{"formula": "Au4 Pt1", "sg": "I4/m", "case": "+1.5% isotropic strain within the (100) plane", "xc": "PET-OMAD-S (machine-learned potential)", "energy difference ΔE with respect to the unstrained lattice [meV atom⁻¹]": 2.044, "average in-plane stress (σ_xx + σ_yy)/2 (tensile > 0) [GPa]": 1.382}
{"formula": "Li1 O1", "sg": "C2/m", "case": "[010] axis strained uniaxially by -1.2%", "xc": "GAM", "energy difference ΔE with respect to the unstrained lattice [meV atom⁻¹]": 0.565, "uniaxial stress (tension positive) [GPa]": -1.089}
{"formula": "ordered AlAs0.5Sb0.5", "sg": "P-4m2", "case": "[110] axis strained uniaxially by -0.5%", "xc": "DFT (PBEsol)", "energy difference ΔE with respect to the unstrained lattice [meV atom⁻¹]": 0.127, "uniaxial stress (tension positive) [GPa]": -0.308}
{"formula": "α-AgGaO2", "sg": "R-3m", "case": "[1-100] axis strained uniaxially by +3%", "xc": "DFT (r2SCAN)", "energy difference ΔE with respect to the unstrained lattice [meV atom⁻¹]": 6.847, "uniaxial stress (tension positive) [GPa]": 6.112}
{"formula": "Co1 Ir1 Nb1", "sg": "P63/mmc", "case": "[11-20] axis strained uniaxially by +3.6%", "xc": "PET-OMat-S (machine-learned potential)", "energy difference ΔE with respect to the unstrained lattice [meV atom⁻¹]": 17.45, "uniaxial stress (tension positive) [GPa]": 10.97}
{"formula": "Cl1 F6 K1", "sg": "R-3", "case": "[11-20] axis strained uniaxially by +2.25%", "xc": "DFT (r2SCAN)", "energy difference ΔE with respect to the unstrained lattice [meV atom⁻¹]": 0.590, "uniaxial stress (tension positive) [GPa]": 0.576}
{"formula": "Hg3 S2 Te2 Zn1", "sg": "Pmm2", "case": "+1.2% isotropic strain within the (001) plane", "xc": "PET-OMat-S+D3(BJ) (machine-learned potential)", "energy difference ΔE with respect to the unstrained lattice [meV atom⁻¹]": 0.961, "average in-plane stress (σ_xx + σ_yy)/2 (tensile > 0) [GPa]": 0.449}
{"formula": "CuHg2InSe4", "sg": "I-4", "case": "-0.5% biaxial strain in the (001) plane", "xc": "DFT (PBEsol)", "energy difference ΔE with respect to the unstrained lattice [meV atom⁻¹]": 0.200, "average in-plane stress (σ_xx + σ_yy)/2 (tensile > 0) [GPa]": -0.249}
{"formula": "Cl6 Rb1 Re1", "sg": "R-3", "case": "(10-10) plane strained biaxially by +1%, remaining dimensions unchanged", "xc": "SevenNet-0 (machine-learned potential)", "energy difference ΔE with respect to the unstrained lattice [meV atom⁻¹]": 0.294, "average in-plane stress (σ_xx + σ_yy)/2 (tensile > 0) [GPa]": 0.151}
{"formula": "rhombohedral ScCuO2", "case": "+0.5% isotropic strain within the (11-20) plane", "xc": "rigid-ion Morse (force field)", "energy difference ΔE with respect to the unstrained lattice [meV atom⁻¹]": 0.790, "average in-plane stress (σ_xx + σ_yy)/2 (tensile > 0) [GPa]": 1.967}
{"formula": "NiPt5Fe2", "sg": "I4/mmm", "case": "-2.4% biaxial strain in the (001) plane", "xc": "EAM (force field)", "energy difference ΔE with respect to the unstrained lattice [meV atom⁻¹]": 10.52, "average in-plane stress (σ_xx + σ_yy)/2 (tensile > 0) [GPa]": -5.391}
{"formula": "hexagonal-diamond Ge", "sg": "P63/mmc", "case": "+3% uniaxial strain along [1-100], other dimensions held", "xc": "Tersoff (force field)", "energy difference ΔE with respect to the unstrained lattice [meV atom⁻¹]": 9.567, "uniaxial stress (tension positive) [GPa]": 4.418}
{"formula": "As1 B2 P1", "sg": "I-42d", "case": "-4.5% strain along [110], no Poisson relaxation", "xc": "DFT (r2SCAN)", "energy difference ΔE with respect to the unstrained lattice [meV atom⁻¹]": 32.71, "uniaxial stress (tension positive) [GPa]": -19.31}
{"formula": "Al2 Se4 Te1", "sg": "I4/m", "case": "[110] axis strained uniaxially by -3%", "xc": "DFT (PBEsol)", "energy difference ΔE with respect to the unstrained lattice [meV atom⁻¹]": 2.989, "uniaxial stress (tension positive) [GPa]": -1.330}
{"formula": "CaMg3Se4", "sg": "Cm", "case": "-2.4% uniaxial strain along [010]", "xc": "vdW-DF3-opt1", "energy difference ΔE with respect to the unstrained lattice [meV atom⁻¹]": 1.816, "uniaxial stress (tension positive) [GPa]": -0.866}
{"formula": "alpha-SnS", "sg": "Pnma", "case": "(001) plane strained biaxially by +3%, remaining dimensions unchanged", "xc": "DFT (PBEsol)", "energy difference ΔE with respect to the unstrained lattice [meV atom⁻¹]": 10.87, "average in-plane stress (σ_xx + σ_yy)/2 (tensile > 0) [GPa]": 2.237}
{"formula": "wurtzite BP", "sg": "P63mc", "case": "+1.6% uniaxial strain along [0001]", "xc": "DFT (LDA)", "energy difference ΔE with respect to the unstrained lattice [meV atom⁻¹]": 3.814, "uniaxial stress (tension positive) [GPa]": 7.331}
{"formula": "Cl4 Cu1 Ga1", "sg": "I-4", "case": "(001) plane strained biaxially by +2%, remaining dimensions unchanged", "xc": "MACE-MPA-0 (machine-learned potential)", "remark": "doubtful: it relaxed to a cell whose proportions differ from the given one's by over 8%", "energy difference ΔE with respect to the unstrained lattice [meV atom⁻¹]": 0.820, "average in-plane stress (σ_xx + σ_yy)/2 (tensile > 0) [GPa]": 0.206}
{"formula": "ordered MgS0.5Se0.5", "sg": "R-3m", "case": "+0.5% isotropic strain within the (0001) plane", "xc": "DFT (PBEsol)", "energy difference ΔE with respect to the unstrained lattice [meV atom⁻¹]": 0.423, "average in-plane stress (σ_xx + σ_yy)/2 (tensile > 0) [GPa]": 0.750}
{"formula": "ordered Sr0.5Ca0.5Sb2", "sg": "P-1", "case": "+1% isotropic strain within the (001) plane", "xc": "DFT (r2SCAN)", "energy difference ΔE with respect to the unstrained lattice [meV atom⁻¹]": 1.425, "average in-plane stress (σ_xx + σ_yy)/2 (tensile > 0) [GPa]": 0.735}
{"formula": "Cd1 Mg2 Te4 Zn1", "sg": "Pm", "case": "+2.4% isotropic strain within the (001) plane", "xc": "SevenNet-l3i5 (machine-learned potential)", "energy difference ΔE with respect to the unstrained lattice [meV atom⁻¹]": 6.319, "average in-plane stress (σ_xx + σ_yy)/2 (tensile > 0) [GPa]": 1.233}
{"formula": "CaSiTeO6", "sg": "P-6c2", "case": "+1.5% uniaxial strain along [0001]", "xc": "DFT (r2SCAN)", "energy difference ΔE with respect to the unstrained lattice [meV atom⁻¹]": 1.273, "uniaxial stress (tension positive) [GPa]": 2.271}
{"formula": "Al4 Ga1 In1 P6", "sg": "P3m1", "case": "(0001) plane strained biaxially by -3%, remaining dimensions unchanged", "xc": "SevenNet-l3i5+D3(BJ) (machine-learned potential)", "energy difference ΔE with respect to the unstrained lattice [meV atom⁻¹]": 25.26, "average in-plane stress (σ_xx + σ_yy)/2 (tensile > 0) [GPa]": -6.871}
{"formula": "ordered Ba0.5Sr0.5F", "sg": "R-3m", "case": "+3% isotropic strain within the (0001) plane", "xc": "hybrid DFT (HSE06)", "energy difference ΔE with respect to the unstrained lattice [meV atom⁻¹]": 10.05, "average in-plane stress (σ_xx + σ_yy)/2 (tensile > 0) [GPa]": 1.800}
{"formula": "K1 Rh1 Se2", "sg": "R3m", "case": "(0001) plane strained biaxially by +3%, remaining dimensions unchanged", "xc": "DFT (r2SCAN)", "energy difference ΔE with respect to the unstrained lattice [meV atom⁻¹]": 19.46, "average in-plane stress (σ_xx + σ_yy)/2 (tensile > 0) [GPa]": 4.234}
{"formula": "Ti4Bi2Sb5As", "sg": "Amm2", "case": "-2.4% biaxial strain in the (010) plane", "xc": "PET-OMat-S (machine-learned potential)", "energy difference ΔE with respect to the unstrained lattice [meV atom⁻¹]": 15.32, "average in-plane stress (σ_xx + σ_yy)/2 (tensile > 0) [GPa]": -4.707}
{"formula": "ordered Mg0.5Zn0.5Te", "sg": "Pmc21", "case": "(100) plane strained biaxially by +2.4%, remaining dimensions unchanged", "xc": "CHGNet 0.3.0 (machine-learned potential)", "energy difference ΔE with respect to the unstrained lattice [meV atom⁻¹]": 9.088, "average in-plane stress (σ_xx + σ_yy)/2 (tensile > 0) [GPa]": 1.839}
{"formula": "AgAlO2", "sg": "P63/mmc", "case": "+1.12% shear strain between [11-20] and [0001]", "xc": "OFR2", "energy difference ΔE with respect to the unstrained lattice [meV atom⁻¹]": 0.097, "shear stress [GPa]": 0.194}
{"formula": "Ga2SiSe", "sg": "I-42d", "case": "-1% biaxial strain in the (100) plane", "xc": "PBEsol+D3", "energy difference ΔE with respect to the unstrained lattice [meV atom⁻¹]": 1.328, "average in-plane stress (σ_xx + σ_yy)/2 (tensile > 0) [GPa]": -0.928}
{"formula": "Ge1 K4 P4 Si1", "sg": "I222", "case": "[001] axis strained uniaxially by +2%", "xc": "DFT (PBEsol)", "energy difference ΔE with respect to the unstrained lattice [meV atom⁻¹]": 1.292, "uniaxial stress (tension positive) [GPa]": 0.744}
{"formula": "ordered Sc0.75In0.25N", "sg": "P4/mmm", "case": "[001] axis strained uniaxially by +1%", "xc": "MACE-MPA-0 (machine-learned potential)", "energy difference ΔE with respect to the unstrained lattice [meV atom⁻¹]": 0.957, "uniaxial stress (tension positive) [GPa]": 2.525}
{"formula": "In1 Si1 Te4 Tl1 Zn1", "sg": "I222", "case": "+1.5% strain along [100], no Poisson relaxation", "xc": "DFT (LDA)", "energy difference ΔE with respect to the unstrained lattice [meV atom⁻¹]": 1.251, "uniaxial stress (tension positive) [GPa]": 1.108}